We ran r2SCAN on Ti₃AlN₂ MAX phase and found that its spectral position of the reflectivity minimum is 550 nm and its dip reflectance is 55 %. When AlMoCo₂ (P4/mmm) is calculated with r2SCAN, the spectral position of the reflectivity minimum is 530 nm and the dip reflectance is 52 %. When SrCaMg2Au4 (R-3m) is calculated with r2SCAN, the spectral position of the reflectivity minimum is 610 nm and the dip reflectance is 59 %. When ScHfSnC (P63mc) is calculated with r2SCAN, the spectral position of the reflectivity minimum is 740 nm and the dip reflectance is 49 %.